cubic NiAlGe (space group F-43m) / PBEsol / cell volume per atom: 14.5 Å³ per atom
orthorhombic Co2Sn3Pb (space group Fmm2), at 4 gigapascals / r2SCAN / lattice parameter along the a axis: 5.427 angstrom / lattice parameter b: 8.979 angstrom / c-axis lattice parameter: 8.882 angstrom / density ρ: 10.46 g/cm3 / average nearest-neighbor distance ⟨dNN⟩: 2.695 angstrom / minimum first-shell coordination distance d_min of Pb: 2.749 angstrom
tetragonal MoRu2RhAl2 (space group P4mm) / PET-OMat-S (machine-learned potential) / frequency of the lowest Γ-point optical mode (negative values denote imaginary frequencies): 117.3 cm⁻¹
cubic K3PS4 (space group I-43m) / PBEsol / conduction-band effective mass: 0.71 m_e
orthorhombic ScGaAl2N4 (space group Pmm2), biaxially strained by +1% in the (001) plane / r2SCAN / static relative permittivity: 9.9
ScAgO2 (space group P63/mmc) / HSE06 / computed minimum direct band gap: 4.166 eV
tetragonal Ba4AuGa (space group P4/mmm) / LDA (VWN) (remark: doubtful) / density of states N(E) averaged over approximately EF ± 0.2 eV: 1.080 states/eV per atom
rhombohedral Pb3Sn2SeTe4 (space group R-3m), under biaxial strain of +1.6% in the (11-20) plane, other dimensions fixed / PBEsol / energy difference ΔE with respect to the unstrained lattice: 5.427 meV/atom / mean in-plane stress (negative in compression): 1.662 GPa
Pb2CdS3 (space group Immm) / r2SCAN / E_form: -0.69 eV atom⁻¹
CuAl3 (space group Pm-3m) / HSE06 / computed band gap: 0.00 eV
hexagonal Mo3AsP2 (space group P-62c) / r2SCAN / density ρ: 7.836 g/cm3 / average nearest-neighbor distance ⟨dNN⟩: 2.469 angstrom / lattice parameter along the a axis: 5.676 angstrom / c-axis lattice parameter: 6.452 angstrom / average bond length from P to its 6 closest atoms: 2.478 angstrom / average bond length from As to its 6 closest atoms: 2.504 angstrom
rhombohedral Sr3CaN2Cl2 (space group R-3m) / r2SCAN (remark: without LO-TO splitting) / highest-frequency Γ mode without LO–TO splitting: 433 cm⁻¹